Simulation summary

| Compound | Space group | Method | Magnetic moment [μB per atom] | observed |
|---|---|---|---|---|
| BeCN2 | P-4m2, #115 | DFT-r2SCAN | 0.00 | - |
| MnF4 (manganese tetrafluoride) | Cmce, #64 | r2SCAN+U | 0.00 | - |
| willemite-II silicon nitride | I-43d, #220 | DFT-PBE | 0.00 | - |
| paraelectric hexagonal YMnO3 | P63/mmc | DFT-r2SCAN | 0.00 | YMnO3 (hexagonal, P63cm): saturation moment per atom = 0.04 μB (in a saturating field, average per Mn over oxygen-deficient strained film on Al2O3 with coexisting ferromagnetic and antiferromagnetic regions, SQUID magnetometry) |
| Rb5AuBi2 | P6_3/mmc, #194 | r2SCAN+rVV10 | 0.00 | - |
| Cs2PtCl2F4 | I4/mmm, #139 | r2SCAN+rVV10 | 0.00 | - |
| PbF3 | R-3m | r2SCAN+rVV10 | 0.00 | - |
| Tl2Pt3S4 | P4_2/m, #84 | r2SCAN+rVV10 | 0.00 | - |